Computed values

Formula  Case  Theory  Remark  Shortest bond length F-Pd (to the surface) [Å]  Longest bond length F-Pd (to the surface) [Å]  Height above the adsorbate-free surface's top heavy atom [Å]
bare Pd(111) surface  F atom (bonded to 3 Pd of the surface; one of 2 alike) of reacted F2 (split into 2 × F (on Pd)), adsorbed at a surface density of 0.95 × 10¹⁴ per cm²  r2SCAN+rVV10  other products may be lower  2.21  2.24  1.5